DFT results

LAK ΔSCF on r2SCAN geometries predicts that a Zn atom (with a share of the trapped electrons; neighbours O at 2.00, 2.11 and 2.12 Å; nearest metal Zn at 2.53 Å; 1.54 Å from the defect) at an O vacancy holding one H (charge -1; as H on metal; the missing O was bonded to 3 In and 1 Zn; nearest metals Zn at 1.5 Å, Zn at 1.7 Å, Zn at 1.8 Å, Zn at 2.4 Å and Zn at 3.2 Å) in amorphous InGaZnO4 (remark: not checked against measurements; a learned potential made the glass; metals trap two of the electrons, and in HSE06 such forms are almost never as stable as charge +1; includes a lasting rearrangement of the glass; without the cell's charged background, about 0.2 eV higher per unit of positive charge) has a Zn 2p core-level shift (CLS) from the mean Zn binding energy in the pristine film of 0.27 eV.